We ran r2SCAN on Sn₄Ga₃PdBa₂ (P4̄m2, no. 115) and found that its heat of formation is -0.50 eV per atom.

We ran HSE06 on MoSr₂BaN₄ (Pmn2₁, no. 31) and found that its calculated direct gap Eg^dir is 3.21 eV and its bandgap calculated with spin–orbit coupling (SOC) is 3.17 eV.

When IrCoMnGe (F4̄3m, no. 216) is calculated with r2SCAN, the magnitude of the Mn spin magnetic moment with spin-orbit coupling is 3.47 μ_B, the magnitude of the Co spin magnetic moment with spin-orbit coupling is 1.49 μ_B, the magnitude of the Ir spin magnetic moment with spin-orbit coupling is 0.19 μ_B and the spin contribution to the total magnetic moment with SOC is 5.02 μB per formula unit.

We ran r2SCAN shifted to the HSE06 gap on ZnH₄C₄O₄ (zinc succinate) (C2/c, no. 15) and found that its n (λ = 589 nm, E at 24° to c) is 1.51, its index of refraction along b at a wavelength of 589 nm is 1.60 and its index of refraction at 589 nm along a principal axis tilted 36° from a is 1.67.

We ran r2SCAN on Ir₂Hf (I4₁/amd, no. 141) and found that its interband ε2 averaged over 800–2500 nm is 28.

We ran r2SCAN+U on ZnNiCoO₉P₂ (Pnma, no. 62) and found that its per-atom electron population of the occupied P(3p) states is 1.0, its centroid of the occupied P 3p PDOS (E_VBM = 0) is -5.48 eV, its per-atom electron population of the occupied O(2p) states is 5.0 and its centroid of the occupied O 2p PDOS (E_VBM = 0) is -3.37 eV.

We ran r2SCAN on Ni₄Ti₃As₄ (I4̄2m, no. 121) and found that its per-atom electron population of the occupied Ti(3d) states is 2.9, its centroid of the occupied Ti 3d PDOS (E_VBM = 0) is -2.16 eV, its per-atom electron population of the occupied Ni(3d) states is 8.8, its centroid of the occupied Ni 3d PDOS (E_VBM = 0) is -2.28 eV, its per-atom electron population of the occupied As(4s) states is 1.6 and its centroid of the occupied As 4s PDOS (E_VBM = 0) is -11.47 eV.

When HfMg₃Sc₄ (P4/mmm, no. 123) is calculated with r2SCAN, the heat of formation is -0.01 eV per atom.

We ran r2SCAN on HfGd₂O₅ (Cmcm, no. 63) and found that its elastic constant C11 is 223 GPa, its elastic constant C12 is 121 GPa, its elastic constant C13 is 87.0 GPa, its elastic constant C22 is 263 GPa, its elastic constant C23 is 94.0 GPa and its elastic constant C33 is 250 GPa.

When SrY8 (Fmmm) is calculated with r2SCAN, the Sr 4d PDOS at EF (states/eV/Sr atom) is 0.72 and the Y 4d PDOS at EF (states/eV/Y atom) is 0.95.

We ran HSE06 on Fe23O25 (P-1) and found that its largest absolute integrated magnetization in any Fe atomic sphere is 3.95 μ_B and its largest absolute integrated magnetization in any O atomic sphere is 0.16 μ_B.

We ran r2SCAN+rVV10 on SrSb2 (Cmm2) and found that its N(EF) is 0.21 per eV per atom.

When AlScSe₃ (Pnma, no. 62) is calculated with r2SCAN+rVV10, the per-atom electron population of the occupied Sc(3d) states is 1.6, the per-atom electron population of the occupied Al(3p) states is 1.7, the per-atom electron population of the occupied Se(4p) states is 4.7 and the centroid of the occupied Se 4p PDOS (E_VBM = 0) is -2.10 eV.

We ran r2SCAN+U on CrCs₃F₆ (C2/m, no. 12) and found that its electron band mass is 5.70 m_e.

When BiIn₂Zn (P4/mmm, no. 123) is calculated with r2SCAN+rVV10, the heat of formation is 0.12 eV per atom.

When Ga₂Ir₂Ba₂B (C2/m, no. 12) is calculated with r2SCAN, the Ir–B nearest-neighbor distance is 1.93 Å, the Ir–Ga nearest-neighbor distance is 2.47 Å and the Ba–B nearest-neighbor distance is 3.10 Å.